At the r2SCAN level, Zr$_3$TeO$_8$(100) (P$\bar{1}$, no. 2) shows a valence band maximum below the vacuum level of 5.84 eV.
According to r²SCAN+rVV10, SiNF(11$\bar{2}$0) (R3m, no. 160) has a valence band maximum below the vacuum level of 8.07 eV.
At the r2SCAN level, the (100) surface of Li4Cu2SbP (Pmn21) shows a valence band maximum below the vacuum level of 3.82 eV.
At the r²SCAN+U level, the (10-10) surface of MoO3 (P63/m) shows a valence band maximum below the vacuum level of 8.37 eV. Measurements on MoO3 (Pnma) find an ionisation energy of 9.5 eV.
According to r²SCAN+rVV10, SiSe(010) (Cmcm, no. 63) has a valence band maximum below the vacuum level of 4.59 eV.
At the r2SCAN level, AcVO$_4$(100) (I4$_1$/amd, no. 141) shows a valence band maximum below the vacuum level of 6.97 eV.
At the r2SCAN level, ScGa$_2$RhO$_6$(100) (P2$_1$/m, no. 11) shows a valence band maximum below the vacuum level of 5.19 eV.
At the r2SCAN level, AgTaO$_3$(01$\bar{1}$5) (R$\bar{3}$c, no. 167) shows a valence band maximum below the vacuum level of 6.10 eV.
At the r2SCAN level, GaSnSbO$_6$(110) (P4$_2$nm, no. 102) shows a valence band maximum below the vacuum level of 7.63 eV.
According to r2SCAN, Si$_5$O$_4$N$_4$(110) (Pca2$_1$, no. 29) has a valence band maximum below the vacuum level of 6.53 eV.
At the r²SCAN+U level, the (100) face of copper(II) metaborate (I-4) shows a valence band maximum below the vacuum level of 7.91 eV.
At the r2SCAN level, TlAgS(100) (Pnma, no. 62) shows a valence band maximum below the vacuum level of 3.92 eV.